{"compound": "NbPd2CoSi4", "space_group": "Pm", "method": "GGA-PBEsol", "electronic density of states near the Fermi level (within about 0.2 eV) [states/eV per atom]": 0.372}
{"compound": "C3H3BrN2S3", "space_group": "P21/m", "system": "-1.5% equibiaxial strain in (001), other strain components zero", "method": "r2SCAN+D3(BJ)", "⟨dNN⟩ [Å]": 1.379, "shortest S–neighbor distance in the first coordination shell [Å]": 1.635, "longest S–neighbour distance in the first coordination sphere [Å]": 1.800}